Calculations on an O atom (bonded to 3 In and 1 Zn at 1.95 to 2.46 Å) in low-density a-InGaZnO4 model with ρ = 5.53 g·cm⁻³ (defect-free, melt-quenched sample 1) with LAK on r²SCAN geometries (remark: such values missed their lab check; a learned potential made the glass) yield a quadrupole coupling C_Q of ¹⁷O of 2.25 MHz.

With rev-vdW-DF2, we obtain for an ordered monolayer of the alkyne C12H5F17 (Ge-H* + R-C≡CH → Ge-CH=CHR*, R = 1H,1H,2H,2H-perfluorodecyl) on Ge(100)-(2×1), with one H on each dimer atom (3.13 molecules per nm², 2 per cell) a number of gauche bonds in the tails of 0 per cell, a mean number of bonds to the surface of 1 per molecule and a mean bond length from the molecule's C to the surface's Ge of 1.95 Å.

With rev-vdW-DF2//r²SCAN+rVV10, we obtain for an inhibitor layer of butylamine (bound by BuNH2 + OH* → C4H10N* + H2O) on a-Al2O3 (7.2 OH/nm²) (1.11 nm² supercell) (remark: r2SCAN+rVV10 missed its lab check on layers' densities and losses; one patch of a glass that a learned potential made; some protons have moved; the full layer is unfavourable at 200 °C and 100 Pa; the slab has a lower form) a reaction energy per added molecule (from 2.7 to 3.6 per nm²) of 0.27 eV and a reaction energy per added molecule (from 3.6 to 4.5 per nm²) of 0.53 eV.

Calculations on the aqueous cleavage of the Si-O bond of SiF3-OSiH3 (a cluster model of SiO2) by water (helped by F⁻) (3 further explicit waters, etchant at 1 mol/L, associative path) with LC-ωPBE-D3(BJ)/SMD//B3LYP-D4 (remark: this method missed its lab check) yield a Gibbs energy of the reactant complex relative to the separated reactants (25 °C) of 34.5 kJ/mol, a Gibbs energy of the first intermediate relative to the separated reactants (adduct, 25 °C) of -29.4 kJ/mol, a Gibbs energy of the second transition state relative to the separated reactants (Si-O forms, 25 °C) of -11.1 kJ/mol, a Gibbs energy of the second intermediate relative to the separated reactants (adduct, 25 °C) of -30.3 kJ/mol, a Gibbs energy of the third intermediate relative to the separated reactants (adduct, 25 °C) of 3.6 kJ/mol and a Gibbs energy of the fourth transition state relative to the separated reactants (Si-F breaks and H transfer, 25 °C) of 23.9 kJ/mol.

Calculations on the reaction Si2H6(g) → SiH3* + SiH3* (dissociative adsorption) at the two atoms of the upper terrace's last dimer (bare Si and bare Si) on otherwise H-passivated Si(001)-2×1 surface with rebonded SB steps (4.73 nm² surface cell) with RPBE//r²SCAN+rVV10 (remark: not checked against measurements) yield an adsorption energy before reaction (negative if bound) of 0.11 eV and a reaction energy (from the separated reactants to the product) of -1.89 eV.

With HSE, we obtain for interstitial N in 4H-SiC (P63mc) (net spin 1 μB at charge +2 and 0 μB at charge +1) a mass-weighted displacement ΔQ between the charge states (+2/+1) of 0.93 amu^½ Å and a largest displacement of an atom between the charge states (+2/+1) of 0.08 Å.

With r²SCAN ΔSCF on r²SCAN+rVV10 geometries, we obtain for an F atom (bonded to Si of the surface; level with the adsorbate-free surface's top heavy atom) of reacted F2 (split into 2 × F (on Si)) on dried amorphous SiO2, with strained, exposed Si and 1.4 free OH per nm² (coverage 0.69 per nm²) (remark: not checked against measurements; one small patch, and a learned potential made the glass; the surface is metastable, as it has a lower form; other products may be lower) a core-level F 1s binding-energy shift (relative to F bonded to F in gaseous F2) of -4.46 eV, an initial-state part of the F 1s shift (relative to F bonded to F in gaseous F2) of -3.09 eV and a final-state (screening) part of the F 1s shift (relative to F bonded to F in gaseous F2) of -1.37 eV.

With r²SCAN-D4//ωB97X-D3(BJ), we obtain for gaseous WOF4(AsH3) (name: (arsine)tetrafluorooxotungsten) (remark: not checked against measurements) a vertical ionization energy of 10.97 eV, an adiabatic ionization energy of 9.66 eV, a vertical electron affinity of 1.16 eV, an adiabatic electron affinity of 1.80 eV and an anion vertical detachment energy of 2.36 eV.

Calculations on thermal ALD of molybdenum films on Mo(110) from MoI4, with HCOOH as the second reactant (doses: 10 Pa for 2 s then 100 Pa for 10 s, with 5 s purges) with a mean-field microkinetic model on r²SCAN+rVV10//rev-vdW-DF2 (worse than guessing on published processes) (remark: this model missed its lab check; saturation is unsure, as dense layers rebuild the surface; no growth of Mo, with solid MoO2 favoured; that may be false, as this functional puts deposition too far uphill) yield a net Mo growth per cycle (200 °C) of 0.00 atoms/nm², a net Mo growth per cycle (300 °C) of 0.00 atoms/nm² and a net Mo growth per cycle (400 °C) of 0.00 atoms/nm².

With rev-vdW-DF2, we obtain for adsorbed cyclo-C(CHCH2)CHCHCHCHCH on the (10-15) surface of ruthenium a zero-point energy change on adsorption of -0.05 eV, a net Bader charge on the adsorbate of -0.52 e, a work function change on adsorption (one adsorbate per 1.35 nm²) of -0.58 eV and a highest harmonic wavenumber of the adsorbate of 3094 cm-1.

Calculations on a 5-atom iridium nucleus on the surface of monolayer WSe2 (lowest-energy isomer identified, without surface reaction) with GGA-PBEsol (remark: the same calculation in r2SCAN+rVV10 missed its lab check; rests on an intact structure that is metastable against reacting with the surface) yield an energy to split into adsorbed clusters of 3 and 2 atoms of 4.57 eV.

Calculations on gaseous Ru(PF3)2 (name: bis(trifluorophosphine)ruthenium) with ωB97M-V//ωB97X-D3(BJ) (remark: not checked against measurements; a ground state's spin is unsure) yield a vertical ionization energy of 7.70 eV, an adiabatic ionization energy of 7.13 eV, a vertical electron affinity of 1.37 eV and an adiabatic electron affinity of 1.90 eV.

With rev-vdW-DF2, we obtain for the reaction Ni(iPr-amd)2* → Ni(CH3CH(CH3)NC(CH3)NC(CH3)CH3)(iPr-amd)* + H* on Al/Ni-terminated NiAl(110) precovered with 12.2 Al per nm² (1.64 nm² cell, iPr-amd: N,N'-diisopropylacetamidinate) (remark: this method missed its lab check on clean surfaces' barriers; the surface itself rearranges; the clean surface was searched harder than the layer) an energy of the transition state less that on the clean surface, both relative to the gas of -1.44 eV.

Calculations on Si–C bond cleavage in the low-k organosilicate cluster model SiF3–CH3 by F⁻ with NH4⁺ in aqueous solution (explicit solvation by 3 extra waters, 1 molar etchant in preassociated form, associative channel) with r²SCAN-D4/SMD//B3LYP-D4 (remark: this method missed its lab check) yield a Gibbs energy barrier at 25 °C (largest rise from the reactants or any minimum reached first) of 113.2 kJ/mol and a log10 of the Eyring rate per bond in s⁻¹ (25 °C, 1 mol/L of preassociated etchant) of -7.0.

With harmonic free energies on RPBE//rev-vdW-DF2, we obtain for an adlayer of atomic Br on Hf/N-terminated HfN(100) (1.03 nm² cell) (remark: not checked against measurements; rough, and ignores reactions) an equilibrium coverage (200 °C, under 10 Pa of Br2) of 7.8 per nm², an equilibrium coverage (300 °C, under 10 Pa of Br2) of 7.8 per nm² and an equilibrium coverage (400 °C, under 10 Pa of Br2) of 7.8 per nm².

Calculations on a Si atom (bonded to 2 O at 1.63 to 1.64 Å and 2 N at 1.79 Å; 2.8 Å into the amorphous SiO2 from the interface) in a stack of (001) silicon with a nitrided SiO2 dielectric with r²SCAN ΔSCF on HSE06 geometries (remark: atoms' shifts narrowly missed their lab check; one small model of the interface; the frozen core made Si's shifts 12% too large in test molecules; includes this model's interface dipole) yield a core-level Si 2p binding-energy shift (relative to the mean line inside the Si) of 3.95 eV.

With transition-state theory with Eckart tunneling on CCSD(T)//ωB97X-D3(BJ), we obtain for the vapor-phase oxidative addition (OA) step Ru(CH2CHCH2)2 + H2 → RuH2(CH2CHCH2)2 (remark: the same calculation in ωB97M-V missed its lab check on rates; in ωB97M-V at 300 °C it's limited by collisions, so only an upper bound; overstated, as the saddle lies below the reactants; may be far slower at low pressure; its basis overbinds saddles with such heavy atoms, so the barrier is probably too low) a log10 of the rate constant in cm³ molecule⁻¹ s⁻¹ (100 °C, high-pressure limit) of -8.8, a log10 of the rate constant in cm³ molecule⁻¹ s⁻¹ (200 °C, high-pressure limit) of -8.8, a log10 of the rate constant in cm³ molecule⁻¹ s⁻¹ (300 °C, high-pressure limit) of -8.7 and a log10 of the rate constant in cm³ molecule⁻¹ s⁻¹ (400 °C, high-pressure limit) of -8.7.

With rev-vdW-DF2, we obtain for the surface reaction SiI* + H* → HI* + Si* on the Ni/Si-terminated NiSi(111) surface (remark: not checked against measurements) a reaction energy (each species adsorbed separately) of 1.52 eV.

With ωB97M-V/SMD//B3LYP-D4 with 12 explicit outer waters, we obtain for the reaction of [Ni(H2O)6]²⁺ with C6H5O⁻ in water to give [Ni(C6H5O)(H2O)5]⁺ and H2O (ligand, in any protonation state: phenolate) (remark: this method missed its lab check; the method's mean absolute error on like measurements is 1.8 log units) a log10 of the binding constant at 25 °C of 4.9 and a standard Gibbs energy of reaction at 25 °C of -28.0 kJ/mol.

With CCSD(T)//ωB97X-D3(BJ), we obtain for the gas-phase dissociative electron attachment e⁻ + CF3CH2CHF2 → CHF2CHCF3 + H⁻ (parent molecule: 1,1,1,3,3-pentafluoropropane) (remark: not checked against measurements) a thermochemical threshold energy at 0 K of 3.75 eV.

With HSE06 on r²SCAN geometries, we obtain for an O atom (bonded to 2 In and 1 Ga; 3.76 Å from the defect) at interstitial H (charge -1; as H on metal; nearest metals Ga at 1.8 Å, Zn at 1.9 Å, In at 2.0 Å, Ga at 3.3 Å and Zn at 3.7 Å) in amorphous In-Ga-Zn-O (In:Ga:Zn = 2:2:1) (remark: such values missed their lab check; a learned potential made the glass; usually not the lowest form at this charge) a quadrupole coupling C_Q of ¹⁷O of 5.41 MHz.

Calculations on an ordered monolayer of the phosphonic acid C4H11O3P (R-PO(OH)2 → RPO3H* + ½ H2, R = butyl) on uncoated TiN(100) substrate with rev-vdW-DF2 (remark: this kind of calculation missed its lab check) yield a packing density with the lowest energy per molecule (out of 3.2, 3.74 and 4.48) of 3.20 molecules/nm².

With LAK on r²SCAN geometries, we obtain for an O atom (bonded to 1 In, 1 Ga and 1 Zn; 3.47 Å from the defect) at an O vacancy (charge +2; the missing O was bonded to 2 In, 1 Ga and 1 Zn; nearest metals Zn at 2.0 Å, Ga at 2.4 Å, In at 2.4 Å, In at 2.4 Å and Zn at 3.2 Å) in amorphous In-Ga-Zn oxide (In:Ga:Zn = 2:1:2) (remark: such values missed their lab check; a learned potential made the glass; includes a lasting rearrangement of the glass) a quadrupole coupling C_Q of ¹⁷O of 4.16 MHz.

Calculations on the homogeneous gas reaction IrCl(CO)3 + H → Ir(CO)3 + HCl (abstraction by H) with CCSD(T)//ωB97X-D3(BJ) (remark: the same calculation in ωB97M-V missed its lab check on transition metals' reaction enthalpies; strong spin-orbit coupling is left out) yield a reaction enthalpy at 298 K of -39.8 kJ/mol.

With rev-vdW-DF2, we obtain for atomic O on the Si-terminated tetragonal MoSi2(112) surface (least tightly bound of 4 adsorbed O per cell (4.8 per nm²), on its energetically most favorable site, with the others kept on the surface) a vibrational frequency of O in the fixed host (lowest of three modes) of 306 cm⁻¹, a vibrational frequency of O in the fixed host (middle of three modes) of 454 cm⁻¹ and a vibrational frequency of O in the fixed host (highest of three modes) of 605 cm⁻¹.

Calculations on the reaction H2S(g) → S(surface) + H2(g) on S-adsorbed Al(110) (θ = 4.4 S/nm², initially adsorbate-free surface) (0.90 nm² surface cell) with RPBE//r²SCAN+rVV10 (remark: r2SCAN+rVV10 missed its lab check; a rebuilt layer, which a real surface needn't reach) yield a mean reaction energy (from zero up to this coverage) of -1.42 eV.

Calculations on L12 TaIr3 (Pm-3m) with TASK (remark: not checked against measurements) yield a product ρλ of resistivity and mean free path (constant mean free path) of 13.7 ×10⁻¹⁶ Ω m².

With rev-vdW-DF2, we obtain for the reaction Sc(CH3NC(CH3)NCH2)* → Sc* + CH3NC(CH3)NCH2* on Al/Sc-terminated Al3Sc(111) precovered with 12.1 N per nm² (surface cell area 1.16 nm²) (remark: this method missed its lab check on clean surfaces' barriers; the surface itself rearranges; the layer rearranges into a higher form than its reference, and a lower one may exist; the layer has a lower arrangement that the search missed; counts from the reactant's rearranged layer; the top may be too high, as its layer is in a higher form than the reactant's; may include a further rebuilding of the surface; only an estimate, as no saddle converged) a reverse activation barrier from the separately adsorbed products of 1.89 eV.

With vdW-DF2, we obtain for SiMe3(OMe) adsorbed on bare cubic TaN(100), distorted (coverage 0.65 per nm², intact) (remark: the thin slab distorts; the surface is metastable, as it has a lower form; at best metastable, as a reacted form is lower in r2SCAN+rVV10) a shortest bond from adsorbate O to surface Ta of 2.44 Å.

With ωB97M-V/SMD//B3LYP-D4 with 12 explicit outer waters and a learned potential's vibrations, we obtain for the aqueous conversion of [VO2(C2O4)(H2O)]⁻ (trigonal bipyramidal, singlet, ligand bound by 2 carboxyl O) to [VO(C2O4)(OH)2(H2O)]⁻ (octahedral, singlet, ligand bound by 2 carboxyl O) (balanced by liquid water; ligand, in any protonation state: oxalate) (remark: not checked against measurements; unsure by about 10 kJ/mol) a standard Gibbs energy change at 25 °C of 19.0 kJ/mol.

With HSE, we obtain for the complex formed by a substitutional germanium impurity at the gallium site and a gallium monovacancy (Ge_Ga–V_Ga) in beta-gallium(III) oxide (charge -1, spin 1/2, on the Ga site with 4 O at a mean 1.84 Å and the Ga site with 4 O at a mean 1.84 Å, about Cs symmetry, nucleus: Ga with 6 O at 1.91 to 2.05 Å, 2.05 Å from the atom with the most spin, mean of 2 alike) (remark: this charge is never the stable one; the isotropic part lacks core polarization) an isotropic ⁶⁹Ga hyperfine coupling a of -84.5 MHz and an axial ⁶⁹Ga hyperfine coupling b (A∥ = a + 2b) of 1.30 MHz.

Calculations on a regular Si-N bond near the interface of nitrided SiO2 on 4H-SiC(11-20) (0.8 Å into the 4H-SiC from interface 1, total charge 0, reaction: Si-N + H2 → Si-H + H-N) with r²SCAN (remark: one path at one site in one model; not checked against measurements) yield an energy of the initial state relative to the neutral site alone and H2 in the gas of 0.21 eV, an energy of the transition state relative to the neutral site alone and H2 in the gas of 2.28 eV and an energy of the final state relative to the neutral site alone and H2 in the gas of 1.36 eV.